Simulation summary

Pt2Bi3 [P63/mmc] by DFT (PBEsol) -> average volume per atom 24 Å³ per atom
Li2CoTiO4 [No. 10] by DFT (PBEsol) -> formation energy -2.2 eV atom⁻¹
Hg3Zn3S5Se [No. 156] by Stillinger-Weber (force field) -> modulus of rigidity (Hill average) 28.17 GPa, E_VRH 75.75 GPa, elastic modulus C11 121.3 GPa, elastic modulus C12 61.64 GPa, elastic modulus C13 59.27 GPa, elastic modulus C33 127.8 GPa
HfZr3Au6In6 [I-42m], -1.6% biaxial strain in the (001) plane by DFT (PBE) (remark: doubtful) -> energy relative to the unstrained structure 5.040 meV per atom
CsRbPb2I6 [P4/mmm], at 4.5 GPa by PET-MAD-S 1.6 (machine-learned potential) -> average volume per atom 42 Å³ per atom
CaNi2O4 [I41/a], +1.2% biaxial strain in the (001) plane by MACE-MPA-0 (machine-learned potential) -> energy relative to the unstrained structure 1.193 meV per atom, mean in-plane normal stress in the tension-positive convention 1.363 GPa
Mg2ZnO3 [No. 12], C2/m chemical order, 50% hetero-pairs by DFT (PBEsol) -> formation energy -2.3 eV atom⁻¹
WVSSe3 [P3m1] by DFT (r2SCAN) -> magnetic moment 0.2 μB per atom
Sc2GaAlN4 [Pmmm], at 5 GPa by PET-MAD-S 1.6 (machine-learned potential) -> average volume per atom 10 Å³ per atom
TaTi2PtSi4 [Pmmm] by DFT (PBE) -> average volume per atom 15 Å³ per atom
W2Se3Te [No. 156] by DFT (LDA) -> calculated lowest direct bandgap 1.106 eV
LuFe6GaGe5 [P-6m2] by DFT (PBE) -> average volume per atom 14 Å³ per atom
SnGeTe2 [R-3m] by DFT (PBEsol) -> formation energy -0.2 eV atom⁻¹
SnSi3CGe3 [Pmm2], -1.2% biaxial strain in the (001) plane by GFN1-xTB (tight binding) -> DOS within ~0.2 eV of E_F 0.117 states/eV per atom, energy relative to the unstrained structure 2.464 meV per atom, mean in-plane normal stress in the tension-positive convention -1.625 GPa
Mg3CdZn2S6 [No. 6] by DFT (r2SCAN) -> average volume per atom 22 Å³ per atom
Ti6CN5 [No. 12] by PET-OMAD-S (machine-learned potential) (remark: without LO-TO splitting) -> top zone-centre optical mode 698 1/cm